Simulation summary

W$_{2}$C in P-31m, No. 162, Mn atom occupying a W lattice site (Mn$_\text{W}$), rich limits from the elemental reference phases or the onset of spontaneous vacancy formation, neglecting secondary compound phases; r2SCAN meta-GGA (remark: not checked against measurements); solution energy (W-rich, Mn from bulk Mn): -0.22 eV; solution energy (C-rich, Mn from bulk Mn): -0.26 eV
RhSi in Pnma, No. 62, Mo atom occupying a Rh lattice site (Mo$_\text{Rh}$), rich limits from the elemental reference phases or the onset of spontaneous vacancy formation, neglecting secondary compound phases; r2SCAN meta-GGA (remark: not checked against measurements); solution energy (Rh-rich, Mo from bulk Mo): 1.99 eV; solution energy (Si-rich, Mo from bulk Mo): 0.30 eV
Ta$_{4}$N$_{5}$ in I4/m, No. 87, Cr atom occupying a Ta lattice site (Cr$_\text{Ta}$); PBEsol on r2SCAN geometries (remark: not checked against measurements); solution energy (against bulk Cr and bulk Ta): 2.08 eV
W atom inserted into amorphous Si$_{3}$N$_{4}$, net charge +2, Fermi energy at midgap, cell average over ground-state sites; DD-PBE0 on r2SCAN geometries (remark: not checked against measurements; a learned potential made the glass; the guest binds to a flaw of the glass in some cells; the glass settled further in some cells); solution energy (against a free W atom): -4.05 eV
NiSi in Pnma, No. 62, Cd atom occupying a Ni lattice site (Cd$_\text{Ni}$), rich limits from the elemental reference phases or the onset of spontaneous vacancy formation, neglecting secondary compound phases; RPBE on r2SCAN geometries (remark: not checked against measurements); solution energy (Ni-rich, Cd from bulk Cd): 3.46 eV; solution energy (Si-rich, Cd from bulk Cd): 2.54 eV
Ir atom inserted into amorphous La$_{2}$Si$_{2}$O$_{7}$, net charge +2, Fermi energy at midgap, cell average over ground-state sites; PBEsol on r2SCAN geometries (remark: not checked against measurements; a learned potential made the glass); solution energy (against bulk Ir): 3.64 eV; solution energy (against a free Ir atom): -4.74 eV
amorphous SiO2 of ordinary density, built by bond switching, one Cl2 molecule, at one cell's lowest site, centred 2.79 Å from the nearest atom of the undisturbed glass, closest contact Cl to O 3.02 Å; PBE0-D3(BJ) on r2SCAN+rVV10 geometries (remark: not checked against measurements; the glass is a bond-switching model); solution energy (from the free gas, negative if bound): -0.19 eV
NbC in Fm-3m, No. 225, N bound to the C vacancy, N coordinated by 6 Nb, vacancy formation energy included, N referenced to N$_{2}$ gas and removed C to elemental C; RPBE on rescaled r2SCAN geometries (remark: not checked against measurements; the defect's cell may have distorted, which slightly raises its energy); solution energy (without zero-point energy): -0.42 eV; solution energy (with zero-point energy from r2SCAN): -0.42 eV
Ir atom inserted into amorphous Zn$_{2}$SiO$_{4}$, net charge +1, Fermi energy at midgap, cell average over ground-state sites; r2SCAN meta-GGA (remark: not checked against measurements; a learned potential made the glass); solution energy (against bulk Ir): 2.18 eV; solution energy (against a free Ir atom): -4.93 eV
Pd$_{2}$Si in P-62m, No. 189, Sb atom occupying a Pd lattice site (Sb$_\text{Pd}$), energetically preferred site among the inequivalent ones; RPBE on r2SCAN geometries (remark: not checked against measurements); solution energy (against bulk Sb and bulk Pd): 1.73 eV
Ni$_{3}$Si in Pm-3m, No. 221, Ag atom occupying a Ni lattice site (Ag$_\text{Ni}$); optB86b-vdW on r2SCAN geometries (remark: not checked against measurements); solution energy (against bulk Ag and bulk Ni): 1.76 eV
NbSi$_{2}$ in P6$_{2}$22, No. 180, Fe atom occupying a Si lattice site (Fe$_\text{Si}$); RPBE on r2SCAN geometries (remark: not checked against measurements); solution energy (against bulk Fe and bulk Si): 1.41 eV
TaN in P-62m, No. 189, Fe atom occupying a N lattice site (Fe$_\text{N}$); RPBE on r2SCAN geometries (remark: not checked against measurements; may not be converged with the cell's size); solution energy (against bulk Fe and N2): 5.68 eV
TiSi in Pnma, No. 62, Ag atom occupying a Si lattice site (Ag$_\text{Si}$), rich limits from the elemental reference phases or the onset of spontaneous vacancy formation, neglecting secondary compound phases; PBEsol on r2SCAN geometries (remark: not checked against measurements); solution energy (Ti-rich, Ag from bulk Ag): 0.83 eV; solution energy (Si-rich, Ag from bulk Ag): 2.54 eV
Ti2AlC in P63/mmc, La on Ti's site; r2SCAN meta-GGA (remark: not checked against measurements); solution energy (against bulk La and bulk Ti): 2.92 eV
RuAl in Pm-3m, Ga on Al's site, rich limits set by the pure elements or spontaneous vacancies, ignoring other compounds; r2SCAN meta-GGA (remark: not checked against measurements); solution energy (Ru-rich, Ga from bulk Ga): -0.70 eV; solution energy (Al-rich, Ga from bulk Ga): 0.72 eV
RuO$_{2}$ in P4$_{2}$/mnm, No. 136, P bound to the O vacancy, P coordination: 3 O, host Ru off-site, includes vacancy creation, reference states: gaseous P2 for P, pure element for removed O; RPBE on rescaled r2SCAN geometries (remark: not checked against measurements; run without spin, though r2SCAN would give the crystal moments); solution energy (without zero-point energy): 1.06 eV; solution energy (with zero-point energy from r2SCAN): 1.14 eV
interstitial Sn in porous organosilicate glass (SiCOH) (methyl:Si ratio 2:3), net charge +1, Fermi energy at midgap, cell average over ground-state sites; DD-PBE0 on r2SCAN geometries (remark: not checked against measurements; the glass is a bond-switching model); solution energy (against a free Sn atom): -1.28 eV
Ta in Im-3m, Y on Ta's site; RPBE on r2SCAN geometries (remark: not checked against measurements; may not be converged with the cell's size); solution energy (against bulk Y): 1.95 eV
Ta$_{2}$C in P-3m1, No. 164, Cd atom occupying a C lattice site (Cd$_\text{C}$); r2SCAN meta-GGA (remark: not checked against measurements); solution energy (against bulk Cd and diamond): 9.83 eV
an extra Pt atom in amorphous Ta50N32O18, relaxed from the largest voids, mean over sites; PBEsol on r2SCAN geometries (remark: not checked against measurements; a learned potential made the glass; the glass settled further at some sites); solution energy (against bulk Pt): 0.18 eV
TiC in Fm-3m, Ga on C's site; RPBE on r2SCAN geometries (remark: not checked against measurements); solution energy (against bulk Ga and diamond): 3.58 eV
NbAl3 in I4/mmm, Ir on Al's site, the lowest of the inequivalent sites, rich limits set by the pure elements or spontaneous vacancies, ignoring other compounds; PBEsol on r2SCAN geometries (remark: not checked against measurements); solution energy (Nb-rich, Ir from bulk Ir): -0.40 eV; solution energy (Al-rich, Ir from bulk Ir): 0.16 eV
TiSi2 in Cmcm, Mo on Ti's site, rich limits set by the pure elements or spontaneous vacancies, ignoring other compounds; RPBE on r2SCAN geometries (remark: not checked against measurements); solution energy (Ti-rich, Mo from bulk Mo): 1.03 eV; solution energy (Si-rich, Mo from bulk Mo): -0.35 eV
Ni$_{2}$Si in Pnma, No. 62, Ag atom occupying a Si lattice site (Ag$_\text{Si}$); optB86b-vdW on r2SCAN geometries (remark: not checked against measurements); solution energy (against bulk Ag and bulk Si): 2.29 eV
WSi$_{2}$ in I4/mmm, No. 139, Ga atom occupying a Si lattice site (Ga$_\text{Si}$); PBEsol on r2SCAN geometries (remark: not checked against measurements; may not be converged with the cell's size); solution energy (against bulk Ga and bulk Si): 0.54 eV
added Pd atom in a-SiCN:H (H content 39 at.%), net charge -1, Fermi energy at midgap, cell average over ground-state sites; r2SCAN meta-GGA (remark: not checked against measurements; the glass is a bond-switching model); solution energy (against bulk Pd): 2.05 eV; solution energy (against a free Pd atom): -2.04 eV
one extra Rh atom in phosphosilicate glass whose P:Si atomic ratio is 1:8, net charge +2, Fermi energy at midgap, cell average over ground-state sites; PBEsol on r2SCAN geometries (remark: not checked against measurements; the glass is a bond-switching model); solution energy (against bulk Rh): 5.99 eV; solution energy (against a free Rh atom): -0.69 eV
AuAl$_{2}$ in Fm-3m, No. 225, Ar bound to the Al vacancy, 4 Au and 6 Al around Ar, counting the energy to form the vacancy, Ar dissolved from its own gas, removed Al placed in a pure Al reservoir; RPBE on rescaled r2SCAN geometries (remark: not checked against measurements); solution energy (without zero-point energy): 5.34 eV; solution energy (with zero-point energy from r2SCAN): 5.37 eV
TaC in Fm-3m, No. 225, Br interstitial (Br$_\text{i}$), lowest-energy site, kick-out configuration with Br on the C site, Br coordinated by 6 C and 6 Ta, host C displaced from lattice sites, Br from HBr releasing H$_{2}$; PBEsol on rescaled r2SCAN geometries (remark: not checked against measurements; the small cell strains the interstitial, raising its energy); solution energy (without zero-point energy): 10.88 eV; solution energy (with zero-point energy from r2SCAN): 10.90 eV
Nb in Im-3m, No. 229, substitutional Sc (Sc$_\text{Nb}$); r2SCAN meta-GGA (remark: not checked against measurements); solution energy (against bulk Sc): 0.60 eV
extra scandium atom in organosilicate glass (SiCOH) with one methyl group per three Si, net charge +1, Fermi energy at midgap, cell average over ground-state sites; DD-PBE0 on r2SCAN geometries (remark: not checked against measurements; the glass is a bond-switching model); solution energy (against a free Sc atom): -4.12 eV